When Sb on Cd's site in Mg3CdTe4 (P-43m) (an ordered alloy, in the growth that favours it most, with chemical potentials relative to the elements of 0 eV for Sb and -0.81 eV for Cd) is calculated with r²SCAN+rVV10 with HSE06 band edges (remark: the defect may not keep this charge in a larger cell; an unsure finite-size correction; not checked against measurements), the defect formation energy at the valence band maximum (q = +3) is 0.11 eV.
We ran CCSD(T)//ωB97X-D3(BJ) on the gas-phase conversion of Ta(CH3)3Cl2 to Ta(CH3O)(CH3)2Cl2 via protonolysis by CH3OH with release of CH4 (remark: the same calculation in ωB97M-V missed its lab check on activation energies; its basis overbinds saddles with such heavy atoms, so the barrier is probably too low) and found that its singlet TS enthalpy relative to isolated reactants (T = 298 K) is 20.9 kJ/mol.